Compound  Symmetry  Case  Theory  Remark  Result
ZrCuSn  P6_3mc  -  MACE-MPA-0 (machine-learned potential)  -  G_H 69.72 GPa; Young's modulus (Voigt–Reuss–Hill average) 174.5 GPa; C11 226.9 GPa; C12 86.16 GPa; C13 81.36 GPa; C33 136.7 GPa
NbAlC  P4/nmm  (110) surface, 4.4 Å film  r²SCAN+rVV10  -  surface energy γ 1.5 J/m^2
TiTaWAl  P4mm  -  optB88-vdW  doubtful: it includes the strain energy of another functional's geometry  formation energy per atom -0.2 eV atom⁻¹
FeIr2  P-3m1  (11-20) surface, 5.3 Å film  r2SCAN  -  D(E) averaged from about 0.2 eV below to about 0.2 eV above E_F 1.135 states/eV per atom; degree of spin polarisation around E_F 11.72 %; highest spin moment of any atom 3.368 μB
Pb5Se2Te3  I4/mmm  -  PET-OMat-S (machine-learned potential)  -  formation energy per atom -0.5 eV atom⁻¹
Mg2LaPd  Cmcm  (001) surface plane, 12.4 Å slab  PBEsol  -  electron work function 3.3 eV
Zr2Co3Al  P63/mmc  (10-10) surface, 13.1 Å film  r2SCAN  -  average nearest-neighbor distance ⟨d_NN⟩ 2.505 Å; film thickness (nucleus to nucleus) 11.71 Å; smallest interatomic separation 2.281 Å
La2PdZn4Ga3  P-4m2  neutral gallium on the lanthanum site, 30-atom cell, μ_i = μ_i(pure element)  PBEsol  -  defect formation energy 3.2 eV
SrPtH4  Immm  neutral missing hydrogen atom, 36-atom cell, μ_i = μ_i(pure element)  AM05  doubtful: it includes the strain energy of another functional's geometry  defect formation energy 1.5 eV
IrAg2Zn5  C2/m  Pt substituting for Ir, 1 in 4  SevenNet-l3i5 (machine-learned potential)  -  substitutional energy -0.5 eV
Nb6Mo5Pt  C2/m  neutral molybdenum on the niobium site (next to 7 Mo, 6 Nb and 1 Pt), supercell of 24 atoms  PBEsol  -  D(E) averaged from about 0.4 eV below to about 0.4 eV above E_F 0.615 states/eV per atom
PtCuAl  F-43m  (110) surface plane, 6.1 Å slab  optB88-vdW  -  D(E) averaged from about 0.2 eV below to about 0.2 eV above E_F 0.311 states/eV per atom
Ca4Ga2Al  R-3m  (10-11) surface plane, 13.1 Å slab  PBEsol+D3(BJ)  -  D(E) averaged from about 0.2 eV below to about 0.2 eV above E_F 0.923 states/eV per atom
Co2Pd2Ni  R3m  (11-20) surface plane, 7.8 Å slab  HSE06  doubtful: the run may have ended in a false, metastable or unconverged electronic or spin state  D(E) averaged from about 0.2 eV below to about 0.2 eV above E_F 0.244 states/eV per atom; degree of spin polarisation around E_F -4.20 %; highest spin moment of any atom 2.268 μB
Nb2Co2In  P4/mbm  (100) surface plane, 3.5 Å slab  PBEsol  -  D(E) averaged from about 0.2 eV below to about 0.2 eV above E_F 1.320 states/eV per atom; degree of spin polarisation around E_F -12.67 %; highest spin moment of any atom 0.534 μB
Au12In3Bi  Amm2  neutral missing indium atom (site 2 of 2), 32-atom cell, μ_i = μ_i(pure element)  SCAN+rVV10  doubtful: it includes the strain energy of another functional's geometry  defect formation energy 1.6 eV
Sc2Ti2Sn2O  I4/mmm  (100) surface plane, 6.2 Å slab  LDA  -  D(E) averaged from about 0.2 eV below to about 0.2 eV above E_F 1.275 states/eV per atom
UFe2CSi  Cmcm  -  HSE06  doubtful: it includes the strain energy of another functional's geometry  formation energy per atom 0.0 eV atom⁻¹
NiCo2S4  Fd-3m  neutral S-on-Ni antisite, 28-atom cell, from the pure elements  LDA  doubtful: it includes the strain energy of another functional's geometry  defect formation energy 2.4 eV
Al3PAs2  Cmc2_1  (010) surface plane, 10.3 Å slab  LDA  -  computed direct gap E_g,dir 1.727 eV
Ca2Ag4Al5  Fmmm  -  HSE06  -  D(E) averaged from about 0.4 eV below to about 0.4 eV above E_F 0.267 states/eV per atom
InGa2AlO6  C2/c  -  PBEsol  -  K_0 172 GPa
RuAgO4  P-1  (010) surface plane, 4.8 Å slab  HSE12s  doubtful  computed bandgap energy 0.3 eV
MgSc2Br6  C2/m  -  LDA  -  D(E) averaged from about 0.2 eV below to about 0.2 eV above E_F 0.638 states/eV per atom
Ta2NiS4  P-3m1  -  v2-sregTM  -  magnetic moment per atom 0.2 μB per atom
Mn3Fe9CoNi2  Cm  -  PBEsol  doubtful  formation energy per atom 0.0 eV atom⁻¹
B11 TiAu  -  nickel on the titanium site, 1 in every 16 substituted  SG4  -  D(E) averaged from about 0.4 eV below to about 0.4 eV above E_F 0.722 states/eV per atom
WMo2VTe8  P-6m2  Cr substituting for W, 1 in 4  r²SCAN+rVV10  -  total spin magnetic moment of the cell 4.08 μB; highest spin moment of any atom 2.382 μB
Hf3CdHg2Ga6  C2/m  -  MACE-MPA-0 (machine-learned potential)  -  formation energy per atom -0.2 eV atom⁻¹
BaCuGa2  Cmcm  (001) surface plane, 14.2 Å slab  r²SCAN+D3(BJ)-ATM  -  computed bandgap energy 0.0 eV
VFe2Zn3  P4/mmm  -  PBEsol+DMFT  -  largest long-lived d-shell local moment in the paramagnetic state 1.928 μB; highest instantaneous on-site magnetic moment of the d electrons 2.351 μB
Li6P2Te7Se  Pm  -  PBEsol  -  computed bandgap energy 0.8 eV